First-principles data

| formula | symmetry | system | functional | result |
|---|---|---|---|---|
| Cu15IrB16S32 | P-4 | - | r2SCANh | E_form -0.44 eV per atom |
| YScAl2O6 | Pmn2_1 | interstitial Cu (Cu_i) | the study of a defect (r2SCAN, against HSE06's band edges) | formation energy of the defect with the Fermi level at mid-gap, under growth conditions that favour it 5.42 eV; formation energy of interstitial Cu at mid-gap, referenced to elemental Cu 5.42 eV |
| Hg3Nb13N12 (0001) surface | P-6m2 | - | r2SCAN meta-GGA | surface energy 0.32 J/m2 |
| Ti7Nb2N9 | R-3m | - | r2SCAN meta-GGA | crystallographic density Dx 6.12 g/cc; energy relative to competing phases 6 meV atom⁻¹; E_coh 6.73 eV per atom; D(EF) 0.46 per eV per atom |